Simulation summary

formula; symmetry; case; theory; result
ordered HfGe0.5Si0.5O4; I-4; +0.5% (001) biaxial strain; HSE06@PBE; theoretical minimum direct band gap 6.659 eV
Mn8Cr; I4/mmm; -; PBEsol+SOC; "near-Fermi-level density of states (DOS, window half-width ≈ 0.2 eV) 1.806 states/eV per atom; max. atomic spin moment ms 0.995 μB; largest single-atom μ_orb (magnitude) 0.005 μB"
RbZn2Br5; C2; -; HSE06 hybrid DFT; volume 35.4 Å³ per atom
Hf2V3Rh; R-3m; +1% (0001) biaxial strain; PET-OMAD-S (machine-learned potential); volume 15.9 Å³ per atom